DFT results

monoclinic ordered In0.25Ga0.5Al0.25As [C2] / r²SCAN+rVV10 / electron effective mass m* 0.07 m_e
Ca2Ir2Ga [Immm], (100) surface, 6.0 Å film / r²SCAN / work function Φ 3.71 eV
rhombohedral C2Nb3 [R-3c], (0001)-oriented surface, t_film = 12.5 Å / PBEsol / near-Fermi-level density of states (DOS, window half-width ≈ 0.2 eV) 0.502 states/eV per atom
tetragonal F8Fe2Hf [I-42m], (110)-oriented surface, t_film = 10.4 Å / PBEsol+U / CBM depth below vacuum 3.94 eV